Task: estimate the r²SCAN result for a neutral Zr vacancy in Zr2Ge (P-62m) (site 3g at 0.74 0 0.5, Zr-rich).
Answer: defect formation energy (no ionic relaxation) 3.19 eV

Task: estimate the HSE result for P on the Si site (P_Si) in tetragonal Li5La5Si4N12 (P-4b2, No. 117).
Answer: E(+/0) - E_VBM 3.48 eV and E_CBM - E(+/0) 0.06 eV